Crystal, Space group, Method, Result
Pd1 Pt4 W1, "Pmmm, #47", r²SCAN, elastic constant (C44) 127 GPa; elastic constant (C55) 61.0 GPa; elastic constant (C66) 129 GPa
Cl1 Sc1 Se1, "Pmmn, #59", r²SCAN+rVV10, hole mass (along a) 0.29 m_e; hole mass (along b) 0.61 m_e
Au1 I3 K4, "Cmmm, #65", r²SCAN+rVV10 shifted to the HSE06 gap, refractive index at long wavelengths 1.84; electronic permittivity 3.37; refractive index at 589 nm 1.91; birefringence at long wavelengths 0.005; birefringence at 589 nm 0.012; Abbe number 15
Ba1 Cl6 K1 V1, "P3̄1c, #163", r²SCAN+U+rVV10, net magnetic moment 0.22 μB/atom
Sr2Ca4Sb3F2, I4/mmm, r²SCAN+rVV10, interband ε2 (3 eV) 6.1; interband ε2 (5 eV) 7.8
Cl6 Na1 Rb2 Tl1, "P2₁/c, #14", r²SCAN+rVV10, calculated least direct gap with spin-orbit coupling 2.71 eV
Cl4 Sc1 Tl1, "P2/c, #13", r²SCAN+rVV10, mean Bader charge (Tl) 0.79 e; mean Bader charge (Sc) 2.01 e; mean Bader charge (Cl) -0.70 e
Al2 In9 Sr3, "Immm, #71", r²SCAN, reflectance (450 nm) 70 %; reflectance (550 nm) 69 %; reflectance (633 nm) 65 %; reflectance (650 nm) 64 %
AgCdRhF6, P42nm, r²SCAN, formation energy -1.88 eV/atom
Ag1 Mg4 Sc3, "P4/mmm, #123", r²SCAN, resistivity times mean free path along worst axis 21.3 ×10⁻¹⁶ Ω m²
Zr6NiS2, P-62m, r²SCAN, colour CIELAB (L*) 80; colour CIELAB (a*) 0.00; colour CIELAB (b*) 4; colour CIELAB (C*) 4
Sc1 Sn1 Te3, "P2₁/m, #11", r²SCAN+rVV10, states at the Fermi level 0.36 per eV per atom
Ag2 Ga1 Ge1 Sr1, "Imm2, #44", r²SCAN, unscreened plasma energy of free electrons 4.66 eV; least unscreened plasma energy over polarisations 3.93 eV; lowest plasmon 11.35 eV; sunlight absorbed by an opaque piece 45 %; daylight through a 10 nm film 21 %; width of hyperbolic range 0.00 eV
Al3 Au1 Hf3 Ir2, "P6̄2m, #189", r²SCAN, permittivity at 633 nm (ε1) 2.5; permittivity at 633 nm (ε2) 28
Ca1 Mg1 Sb2, "Pnma, #62", r²SCAN+rVV10, plasma frequency 1.26 eV; rms Fermi velocity 4.43 ×10⁵ m/s; resistivity times mean free path 215 ×10⁻¹⁶ Ω m²; lowest plasma frequency 0.21 eV; highest plasma frequency 2.02 eV; resistivity times mean free path along best axis 97.7 ×10⁻¹⁶ Ω m²
Au2 Sb1 Sr2, "C2/m, #12", r²SCAN+rVV10, wavelength (dip in reflectance) 550 nm; reflectance (dip in reflectance) 41 %